TaNb6MoC4 (P3m1), neutral N interstitial (N_i), 48-atom supercell, elemental reference states; r²SCAN+SOC (remark: doubtful: it includes the strain energy of another functional's geometry); defect formation energy: -2.32 eV
Sc2Ni12P7 (P-6), neutral P vacancy (V_P) (3-fold site), 42-atom supercell, elemental reference states; r²SCAN-L (remark: doubtful: it includes the strain energy of another functional's geometry); defect formation energy: 1.47 eV
SrAg3Se3 (R-3), neutral Sr self-interstitial (Sr_i), 28-atom supercell, elemental reference states; PET-OMAD-S (machine-learned potential); defect formation energy: -5.01 eV
ordered Hf0.25Zr0.75SSe (P1), neutral Zr vacancy (V_Zr) (site 3 of 3), 24-atom supercell, elemental reference states; rVV10 (remark: doubtful: it relaxed to a cell whose proportions differ from the given one's by over 8%); defect formation energy: 6.38 eV